DD-r2SCANH with spin-orbit coupling gives Cs$_{2}$SrBr$_{2}$Cl$_{2}$ in I4/mmm, no. 139 a lowest direct band-to-band transition energy minus band gap in DD-r2SCANH of 0.00 eV.

DD-r2SCANH predicts that K$_{2}$LiScP$_{2}$ in Ibam, no. 72 has a lowest direct band-to-band transition energy minus band gap in DD-r2SCANH of 0.02 eV.

DD-r2SCANH gives LiAlS2 in R32 a lowest direct band-to-band transition energy minus band gap in DD-r2SCANH of 0.00 eV.

DD-r2SCANH with spin-orbit coupling gives LaLuAl2O6 in R3 a lowest direct band-to-band transition energy minus band gap in DD-r2SCANH of 0.02 eV.

DD-r2SCANH with spin-orbit coupling gives K$_{2}$Zn$_{3}$SiAs$_{4}$ in C222, no. 21 a lowest direct band-to-band transition energy minus band gap in DD-r2SCANH of 0.01 eV.

DD-r2SCANH with spin-orbit coupling gives Ta3O7F in Cmm2 a lowest direct band-to-band transition energy minus band gap in DD-r2SCANH of 0.00 eV.

DD-r2SCANH with spin-orbit coupling predicts that Cs$_{2}$AlH$_{3}$ in P6$_{3}$mc, no. 186 has a lowest direct band-to-band transition energy minus band gap in DD-r2SCANH of 0.00 eV.

DD-r2SCANH with spin-orbit coupling gives Cs3NaLiF5 in Cm a lowest direct band-to-band transition energy minus band gap in DD-r2SCANH of 0.00 eV.